1. PtBi2Se in R-3m, (11-20) surface, 5.9 Å film: TM workfunction 4.4 eV
2. Ca4Ag2Ga in #166, (10-11) face, 8.8 Å thick: GGA-PBEsol specific surface energy 0.7 J/m2
3. CaSn2S3 in I4/mmm, (110) surface, 5.7 Å film: rev-vdW-DF2 valence band maximum below the vacuum level 4.5 eV
4. MnSbS2Cl in #62: MACE-MPA-0 (machine-learned potential) (remark: not the ground state) mean atomic volume 25 Å³/atom